Task: estimate the GGA-PBEsol result for Mo2ZnCdO8 (P2) (+1.6% biaxial strain in the (100) plane).
Answer: unit-cell parameter a 4.757 Å, b lattice parameter 5.934 Å, cell parameter along the c axis 5.018 Å, crystallographic density D_x 5.835 g/cm³, average nearest-neighbor distance 1.871 Å and minimum first-shell coordination distance d_min of Zn 2.006 Å

Task: estimate the PBE+D3(BJ) result for MoSSe (P63mc).
Answer: unit-cell parameter a 3.210 Å, cell parameter along the c axis 12.36 Å, crystallographic density D_x 6.233 g/cm³, average nearest-neighbor distance 2.443 Å, minimum first-shell coordination distance d_min of Se 2.523 Å and longest Se–X distance (X = first-shell neighbor) 2.523 Å